Calculated properties

Compound; Space group; Case; Functional; min. optical phonon freq. at Γ (imag. as negative) [cm⁻¹]
BiNaSrZn; #216; in the unit cell of NaSrHgBi; LDA; 51.12